Formula, Space group, System, Functional, Result
thallium cadmium niobium oxide Tl4CdNb2O8, "P-4, #81", -, r2SCAN with independent particles and HSE06's gap, Abbe number 13.6; limiting solar efficiency of a film 500 nm thick 4.6 %
SnCdRbCsTe4, "Fdd2, #43", "temperature: 300, mass of: Rb, mass: 132.9", "Boltzmann equation in r2SCAN+rVV10, with Rb's mass set to 132.9", "share of the lattice thermal conductivity that is tunnelling between modes at 300 K by the Boltzmann equation in r2SCAN, with one element's mass changed 36.27 %; share of the heat-carrying phonons' scattering that is by four-phonon collisions at 300 K by the Boltzmann equation in r2SCAN, with one element's mass changed 20.7 %; free path beyond which half of the heat is carried at 300 K by the Boltzmann equation in r2SCAN, with one element's mass changed 4.9 nm; lattice thermal conductivity along a at 300 K by the Boltzmann equation in r2SCAN, with one element's mass changed 0.37 W/(m K); lattice thermal conductivity along b at 300 K by the Boltzmann equation in r2SCAN, with one element's mass changed 0.19 W/(m K); lattice thermal conductivity along c at 300 K by the Boltzmann equation in r2SCAN, with one element's mass changed 0.21 W/(m K)"
Ge2Te3, "R-3m, #166", spin-orbit: if heavy, "Eliashberg theory (on r2SCAN's linear response, with PBEsol's spin-orbit correction)", "superconducting temperature by isotropic Eliashberg theory 5.2 K; superconducting temperature by anisotropic Eliashberg theory in r2SCAN, with any correction for spin-orbit coupling 5.4 K; electron-phonon coupling λ 1.03; logarithmic mean energy of the phonons that couple in r2SCAN, with any correction for spin-orbit coupling 7.2 meV; Sommerfeld coefficient γ in r2SCAN, with any correction for spin-orbit coupling 14.55 mJ/(mol K²); London penetration depth without defects in r2SCAN, with any correction for spin-orbit coupling 72 nm"
zirconium selenide Zr3Se4, "Cmmm, #65", -, r²SCAN, theoretical band gap 0.00 eV
indium aluminum phosphide In3AlP4, "P-43m, #215", -, "G0W0@r2SCAN, with spin-orbit coupling where it matters, averaged at 300 K, over all directions", mean hole mass by G0W0 0.69 mₑ
vanadium chromium germanide VCr2Ge, "Fm-3m, #225", -, r²SCAN, density 7.27 g/cm³; cohesive energy 4.06 eV/atom; states at Fermi level 0.107 per eV per atom
ScB2C2, "P4/mbm, #127", -, r²SCAN, shear modulus 117 GPa; Young's modulus 291 GPa
BiGaO4, Cmmm, (021) surface, r²SCAN, work function 6.41 eV
RuRbOF5, "P1, #1", -, optB86b-vdW, energy of formation -2.01 eV per atom
cesium hafnium oxide Cs2Hf7O15, "C2/m, #12", -, HSE, theoretical least direct gap 6.39 eV
YMg2Si2, P4/mmm, spin-orbit: if heavy, linear response in r2SCAN, electron-phonon coupling λ 0.33
Rb2RuAs2, Ibam, -, r²SCAN, bulk modulus 24 GPa